Calculated properties

1. a-InGaZnO<sub>4</sub> (low density, 5.24 g/cc), H atom (neighbours Ga at 1.72 Å (which has 3 O), Ga at 1.74 Å (3 O); nearest O at 2.70 and 2.71 Å) at an O vacancy holding two H (charge +2; as one H on metal and a hydroxyl; the missing O was bonded to 2 Ga and 2 Zn; nearest metals Ga at 1.8 Å, Ga at 1.9 Å, Zn at 2.6 Å, Zn at 3.4 Å and Zn at 3.6 Å): LAK on r2SCAN geometries (remark: such values missed their lab check, which had only other elements; a learned potential made the glass; includes a lasting rearrangement of the glass) ²H QCC (C_Q) 0.079 MHz, electric-field-gradient (EFG) asymmetry η 0.13
2. wurtzite GaN with Ca on 16.7% of the cation sites and Hf on 16.7% of the cation sites, (0001) film at -2% biaxial strain, one quasi-random Ga32Ca8Hf8N48 cell: r2SCAN+rVV10 volume per cation 25.12 Å3, lattice constant ratio (c/a) 1.643, mean wurtzite u value 0.3770, σ<sub>∥</sub> (mean in-plane stress, tensile positive) -5.4 GPa
3. TiN (100) surface, bare before adsorption, with 16.8 × 10¹⁴ O atoms/cm² adsorbed, 0.71 nm² cell: r2SCAN+rVV10 (remark: a rebuilt layer, which a real surface needn't reach; the slab may be too thin) initial mean Bader charge on lifted surface Ti with 4 bonds to added O 1.84 e, average Bader charge after modification on lifted surface Ti bonded to 4 added O 2.18 e, average length of the intact Ti–N back bonds before surface modification (lifted surface Ti bonded to 4 added O) 2.116 Å, Ti–N bond length following modification, averaged over the intact back bonds of raised surface Ti bonded to 4 added O 1.908 Å
4. an isolated pair of neutral F and Ar atoms, lowest electronic state found, spin-unrestricted: scalar-relativistic r2SCAN expectation value of S² at a separation of 0.35 Å 0.77, expectation value of S² at a separation of 0.4 Å 0.79, expectation value of S² at a separation of 0.45 Å 0.75, expectation value of S² at a separation of 0.5 Å 0.75, expectation value of S² at a separation of 0.6 Å 0.75, expectation value of S² at a separation of 0.7 Å 0.75
5. (Si, Ce)-codoped t-ZrO<sub>2</sub> (P42/nmc) with dopants on 6.25% and 6.25% of cation sites, respectively, stress-free, one quasi-random Zr28Si2Ce2O64 cell: r2SCAN+rVV10 (remark: the tetragonal cell is distorted, and is tetragonal only on average; the cell is held, and may deform if free) effective polar phonon frequency 215 cm^-1
6. otherwise uncovered (11-20) surface of GaN, reaction NH3(g) + CH3* → NH2* + CH4(g) (exchange with a surface group; the molecule's H atom bonds to the surface group's C atom, and the rest of the molecule stays on the surface) at a surface Ga atom, a neighbouring N bears H, 1.14 nm² cell: HSE06-D3(BJ)//r2SCAN+rVV10 (remark: not checked against measurements) adsorption energy before reaction (negative if bound) -1.78 eV, reaction energy from separated reactants to separated products 0.31 eV
7. (2×1)-reconstructed Si(100) carrying one H on every dimer atom, etch step F2(g) → 2 F (together on a further Si), with the surface's Si-Si and Si-H parted (the first reaction of F2 near the Si-Si dimer bond of (*Si)2(*SiH)SiF), 1.18 nm² cell: r2SCAN+rVV10 (remark: this method missed its lab check on barriers; another bond may react more easily; the saddle may be that of another motion) activation energy E<sub>a</sub>, referenced to the adsorbed state 0.02 eV, energy of the TS referenced to the separated reactants -0.12 eV, highest overall barrier between any state and a later state on the energy profile 0.02 eV
8. beta-Si3N4 in P63/m, Si on N's site next to a vacancy of N, charge -3, spin 1/2, on the N site with 3 Si at a mean 1.74 Å and the N site with 3 Si at a mean 1.74 Å, about C1 symmetry, nucleus: Si with 3 N at 1.75 to 1.80 Å and 1 Si at 2.18 Å, 5.21 Å from the atom with the most spin: hybrid DFT (HSE06) site spin magnetisation (Voronoi-cell integration) 0.014 electrons, N<sub>s</sub>↑ − N<sub>s</sub>↓ in the atom's PAW sphere 0.005 electrons, p-orbital spin population in the atom's PAW sphere 0.004 electrons, d contribution to the site's PAW-sphere spin magnetisation 0.002 electrons
9. O2 adsorbed on Si0.5Ge0.5(100)-(2×1), with one H on each dimer atom, coverage 0.82 per nm², intact: r2SCAN+rVV10 (remark: not checked against measurements; one random arrangement of the alloy; at best metastable, as a reacted form is lower in r2SCAN+rVV10; a bond of the surface opens) adsorbate binding energy E<sub>b</sub> (more negative = stronger binding) -0.20 eV
10. gaseous SnMe3(SiH3), name: trimethyl(silyl)tin: ωB97M-V//ωB97X-D3(BJ) (remark: the ion is at best metastable) contribution of tin 5p atomic orbitals to the molecular orbital holding the excess electron in the relaxed anion 27 %, contribution of silicon 3p atomic orbitals to the molecular orbital holding the excess electron in the relaxed anion 20 %, contribution of tin 5s atomic orbitals to the molecular orbital holding the excess electron in the relaxed anion 15 %, contribution of carbon 2p atomic orbitals to the molecular orbital holding the excess electron in the relaxed anion 10 %, contribution of hydrogen 1s atomic orbitals to the molecular orbital holding the excess electron in the relaxed anion 10 %, contribution of silicon 3s atomic orbitals to the molecular orbital holding the excess electron in the relaxed anion 9 %
11. the gas-phase reaction AsEt3 → AsEt2 + Et: ωB97M(2)//PBE0-D3(BJ) bond dissociation enthalpy at 298 K 268.8 kJ mol⁻¹
12. gas-phase electron-impact dissociative ionization e + SnCl<sub>3</sub>(OAc) → SnCl<sub>3</sub>⁺ + OAc + 2e: ωB97M-V//ωB97X-D3(BJ) (remark: not checked against measurements) 0 K thermochemical threshold energy 12.35 eV